First-principles data

TPSS gives Al$_{2}$Ge$_{2}$O$_{7}$ (Fd$\bar{3}$m, #227) a calculated bandgap of 3.01 eV.

r²SCAN+D4 predicts that a neutral vacant O site (Va$_\text{O}$) (site 3 of 6) in K$_{2}$Cu$_{3}$Se$_{4}$O$_{12}$ (P$\bar{1}$, #2) (42-atom supercell, referenced to the pure elements) (remark: doubtful: it includes the strain energy of another functional's geometry) has a defect formation enthalpy ΔH$_{f}$ of 2.19 eV.